First-principles data

ion-pair production in the gas phase (e + TiH₂Cl → TiHCl⁺ + H⁻ + e)
functional: r2SCAN-D4//ωB97X-D3(BJ)
remark: not checked against measurements
0 K thermochemical threshold energy: 9.59 eV

isolated system of one neutral boron atom and one neutral iridium atom, lowest electronic state found, spin-unrestricted
functional: scalar-relativistic PBE0
remark: unlike r2SCAN's
Nα − Nβ at R = 1.5 Å: 0.00

fluorinated wurtzite ZnO(10-10) with 11.9 F/nm², ligand transfer F* + Zn(CH3)2 → CH3* + ZnF(CH3), which hands CH3 to a top Zn atom (originally bonded to 4 F and 1 O), 1.34 nm² cell
functional: transition-state theory on r2SCAN+rVV10
remark: this method missed its lab check on barriers; other bonds change too; the products lie above the transition state; the surface is metastable, as it has a lower form
base-10 logarithm of the forward rate per unoccupied site in s⁻¹, from the gas at 1 Torr, 350 °C: 4.6
log10 k (k in s⁻¹) at 150 °C, starting from an intermediate: 7.3
log10 k (k in s⁻¹) at 250 °C, starting from an intermediate: 8.3
log10 k (k in s⁻¹) at 350 °C, starting from an intermediate: 9.0

amorphous Ga-Zn oxide (Ga:Zn = 1:1), H atom (of a hydroxyl; nearest O at 1.035 and 1.46 Å; its O has Ga at 1.83 Å (which has 4 O), Zn at 2.00 Å (4 O)) at interstitial H (charge +1; as a hydroxyl; nearest metals Ga at 2.3 Å, Zn at 2.3 Å, Ga at 2.4 Å, Ga at 2.6 Å and Zn at 2.8 Å)
functional: r²SCAN
remark: such values missed their lab check, which had only other elements; a learned potential made the glass
²H quadrupole coupling constant C_Q: 0.122 MHz
electric-field-gradient (EFG) asymmetry η: 0.09

CuInP2S6-type monolayer of CuInP2Se6 in its polar form, the polar form is taken with its dipole pointing up, in an applied vertical field D/ε0, positive upward, atoms held fixed
functional: r2SCAN+rVV10
remark: not checked against measurements
out-of-plane electronic polarisability per unit area over ε_0 (gradient of the potential step against field): 5.49 Å

interstitial oxygen in amorphous indium zinc oxide (In:Zn = 2:1), at a site where it rests at charge 0 as a peroxide ion, with O bonded to Zn at 2.08 Å, In at 2.18 Å, In at 2.44 Å, and O bonded to In at 2.26 Å, In at 2.27 Å, Fermi level at the conduction band minimum, against ½O2
functional: HISS
remark: a learned potential made the glass; not checked against measurements, and a related check on crystals missed; one site in one model; includes a lasting rearrangement of the glass
defect formation energy, q = -2: -1.31 eV

gas-phase reaction [SnI2]2 → 2 SnI2
functional: a collision-limit estimate on PBE0-D3(BJ)
remark: not checked against measurements
upper-limit estimate of log10(k∞ / s⁻¹) at T = 200 °C: 6.4
upper-limit estimate of log10(k∞ / s⁻¹) at T = 300 °C: 8.7
upper-limit estimate of log10(k∞ / s⁻¹) at T = 400 °C: 10.3

bromellite (BeO), O vacancy (VO), charge +2, atom: Be with 3 O at 1.54 to 1.55 Å, 2.1 Å from the defect
functional: PBEsol ΔSCF on r2SCAN geometries
remark: such values missed their lab check, which had only other elements
Be 1s core-level shift relative to the perfect crystal: 1.81 eV

reaction dmap* + NH3* → Hdmap* + NH2* on Ni(111), Hdmap: 1-dimethylamino-2-propanol, dmap: 1-dimethylamino-2-propoxide
functional: optB88-vdW//rev-vdW-DF2
remark: not checked against measurements
reaction energy E_rxn, non-interacting separate adsorbates: 0.88 eV

PtBr₂(CO)₂ → PtBr₂(CO) + CO (gas phase)
functional: ωB97M-V//ωB97X-D3(BJ)
remark: not checked against measurements
bond dissociation energy D_0: 1.67 eV

the gas-phase dissociative ionization e⁻ + SnHEt3 → SnEt3⁺ + H + 2 e⁻
functional: PBE0-D3(BJ)//ωB97X-D3(BJ)
remark: not checked against measurements
0 K thermochemical threshold energy: 9.16 eV

reaction In(O₂CH)₂(g) + e⁻ → In(O₂CH)⁺(g) + O₂CH(g) + 2e⁻
functional: B2GP-PLYP-D3(BJ)//ωB97X-D3(BJ)
remark: not checked against measurements
0 K thermochemical threshold energy: 11.40 eV

hydroxylated α-Al₂O₃(0001) slab carrying 15.3 bridging OH groups per square nanometer of surface, Hf atom (in C3H8HfN; bonded to N, and to 3 O of the surface) of the adsorbed product of the step O-H* + (O)2Hf(NEtMe)2* → (O)3Hf(NEtMe)* + HNEtMe (earlier: Hf(NEtMe)4 binds at O-H and loses NEtMe as HNEtMe, then the grafted group loses NEtMe as HNEtMe to another O-H), coverage 0.73 per nm²
functional: PBEsol ΔSCF on r2SCAN+rVV10 geometries
remark: not checked against measurements; the product may have lower forms; less sure for a transition metal in a compound
Hf 4f7/2 core-level shift with respect to Hf bound to 4 N in gas-phase TEMAH: -0.54 eV

monoclinic HfO₂ (P2₁/c, #14), N interstitial defect paired with a N interstitial defect (Nᵢ–Nᵢ), charge +4, Ci symmetry, atom: the other of the defect's two N, with 2 O, 1 N and 4 Hf as neighbours
functional: r²SCAN
maximum eigenvalue of the atom's 3×3 on-site Hessian block (all other atoms frozen): 37.9 eV/Å²
self-force constant along the middle principal axis with the rest of the lattice frozen: 28.9 eV/Å²
on-site force constant along the softest direction (all other atoms fixed): 24.1 eV/Å²

ZnTe (F-43m), slip by 1/6[11-2] on (111), in the glide set, under 3% tensile strain along the plane's normal, counting the work against that constant stress
functional: HSE06 on r2SCAN geometries
remark: not checked against measurements
unstable stacking fault energy γ_usf with relaxation only normal to the slip plane: 534 mJ/m²
GSFE at full slip (normal relaxation only): 15.6 mJ/m²

diamond cubic Si (Fd-3m, #227), substitutional Zn paired with a Fe interstitial defect (Zn_{Si}–Feᵢ), charge 0, spin 2, about Cs symmetry, nucleus: Si with 3 Si at 2.34 to 2.35 Å, 1 Zn at 2.43 Å and 1 Fe at 2.74 Å, 2.74 Å from the atom with the most spin
functional: PBEsol on HSE06 geometries
net unpaired spin inside the atomic Voronoi polyhedron: 0.074 electrons

the gas-phase dissociative electron attachment e⁻ + LaCl2(NHMe) → LaCl2⁻ + NHMe
functional: CCSD(T)//ωB97X-D3(BJ)
remark: not checked against measurements
0 K thermochemical threshold energy: 2.53 eV

a rearranged form of amorphous InGaZnO4 with OH, after replacing 5.2 OH per nm² by F, 1.16 nm² cell
functional: r2SCAN+rVV10
remark: one patch of a glass that a learned potential made
valence band maximum of the slab's upper half relative to vacuum: -7.98 eV
LUMO energy of the top half of the slab with respect to the vacuum level: -5.62 eV

gaseous SiEtCl2, name: dichloro(ethyl)silicon
functional: ωB97M-V//ωB97X-D3(BJ)
adiabatic electron affinity: 2.29 eV

bixbyite In₂O₃, C replacing In (CIn), on the 24d site with 6 O neighbours at a mean 2.19 Å
functional: HSE
C–O nearest-neighbour bond length for charge +1: 1.27 Å
C dopant offset from the lattice site at q = +1: 1.16 Å

w-AlN, P replacing N (PN), charge +1, 1 unpaired electron
functional: GGA-PBEsol
remark: sensitive to a small gap between the defect's levels
P self-force constant along the softest principal axis: 12.4 eV/Å²
intermediate principal value of the onsite force-constant tensor Φii of the phosphorus atom: 16.2 eV/Å²
on-site spring constant k_max of phosphorus in the direction of greatest stiffness: 17.0 eV/Å²

amorphous phase of In-Ga-Zn-O with 2:1:2 cation stoichiometry, O atom (bonded to 2 In, 1 Ga and 1 Zn; 3.39 Å from the defect) at an O vacancy holding one H (charge -1; as H on metal; the missing O was bonded to 1 In, 1 Ga and 2 Zn; nearest metals Ga at 1.5 Å, In at 1.9 Å, Zn at 2.2 Å, In at 3.0 Å and In at 3.6 Å)
functional: HSE06 on r2SCAN geometries
remark: such values missed their lab check; a learned potential made the glass; metals trap two of the electrons, and in HSE06 such forms are almost never as stable as charge +1
¹⁷O quadrupole coupling constant (C_Q): -1.75 MHz

gaseous Ti(C4H10Se)2Cl4 (C4H10Se has SMILES CC[Se]CC), from the crystal with space group P21/c, 4 formula units per primitive cell
functional: rev-vdW-DF2
net dipole moment: 5.17 D
mean r(Ti–Cl): 2.268 Å
mean r(Ti–Se): 2.813 Å

OH-terminated amorphous SiO₂ (4.1 OH nm⁻²), HfCl4 adsorbed on a full inhibitor layer of HCOOH (bound by HCOOH + OH* → CHO2* + H2O; 4.1 per nm²), 1.45 nm² cell, gas at 10 Pa
functional: transition-state theory on rev-vdW-DF2//r2SCAN+rVV10
remark: not checked against measurements; one patch of a glass that a learned potential made; the slab has a lower form; with estimated vibrations
log10 of the equilibrium site occupancy (fraction of sites) by the intact molecule at 250 °C, neglecting reactions: -4.1